formula & symmetry & case & method & remark & result \\
\hline
Pb$_3$SnSe$_4$ (lead tin selenide) & P4/mmm & +1.6% [110] uniaxial strain & PET-OMat-S (machine-learned potential) & - & E(ε) − E(0) 2.275 meV/atom; uniaxial stress σ (positive in tension) 1.507 GPa \\
GaTe (gallium(II) telluride) & - & freestanding sheet, keeping the GaSe lattice & r2SCAN & - & m$_e$* 0.28 m_0 \\
K$_2$Ge$_2$CS & P3m1 & - & PBEsol & doubtful: it includes the strain energy of another functional's geometry & E$_f$ 0.18 eV atom⁻¹ \\
SnZn$_2$GeO$_6$ & R3 & - & MACE-MPA-0+D3(BJ) (machine-learned potential) & - & B$_0$ 193 GPa \\